DFT results

According to r2SCAN, a (110)-cut slab of Al1 Si1 Y1 (thickness ≈ 7 Å, indices referred to the ordered cell, In substituted for the outermost Al) has a density of states within about 0.2 eV of the Fermi energy of 0.436 states/eV per atom. According to PBEsol, the (0001) surface of Mn3Ge [P63/mmc] (4.1 Å film) has a density of states within about 0.2 eV of the Fermi energy of 1.015 states/eV per atom, a spin polarization near the Fermi level of 31.61 % and a maximum local spin moment of 0.911 μB. According to PBEsol, a (10-10)-cut slab of Sb2 Te1 Y3 (~11 Å thick ({211} of the parent cubic lattice)) has a density of states within about 0.2 eV of the Fermi energy of 0.713 states/eV per atom. At the vdW-DF-cx level, Cu1 Ni1 Rh1 Zn1 (110) [F-43m] (8.2 Å thick) shows a density of states within about 0.2 eV of the Fermi energy of 1.431 states/eV per atom.